With HSE12s, we obtain for Ni$_{9}$Nb$_{4}$Ti$_{2}$ (No. 2) an electronic density of states near the Fermi level (within about 0.4 eV) of 0.674 states/eV per atom.

Calculations on CuCrO4 (Cmcm) (+1.6% uniaxial strain along [100]) with HLE17 (remark: doubtful: this method may have relaxed the cell to another structure than the given one) yield an electronic density of states near the Fermi level (within about 0.4 eV) of 0.298 states/eV per atom.

Calculations on AlNi$_{12}$P$_{3}$ (No. 123) with AM05 yield an electronic density of states near the Fermi level (within about 0.4 eV) of 0.746 states/eV per atom.

With mBEEF, we obtain for HfNbO4 (P-421m) an electronic density of states near the Fermi level (within about 0.4 eV) of 0.528 states/eV per atom.

With optB88-vdW, we obtain for GaAl$_{2}$Zn$_{3}$Au$_{3}$Ti$_{3}$ (No. 2) an electronic density of states near the Fermi level (within about 0.4 eV) of 0.619 states/eV per atom.

Calculations on W$_{3}$CrTa$_{4}$N$_{4}$ (No. 107) (+3% biaxial strain in the (001) plane) with HSE06 yield an electronic density of states near the Fermi level (within about 0.4 eV) of 0.260 states/eV per atom, an energy relative to the unstrained structure of 45.49 meV/atom and a mean in-plane normal stress in the tension-positive convention of 19.39 GPa.

Calculations on RuCo (No. 164) with GGA-PBEsol yield an electronic density of states near the Fermi level (within about 0.4 eV) of 1.620 states/eV per atom and a degree of spin polarisation around E$_{F}$ of -31.67 %.

Calculations on Zn$_{7}$Cu (No. 166) with vdW-DF2 yield an electronic density of states near the Fermi level (within about 0.4 eV) of 0.282 states/eV per atom.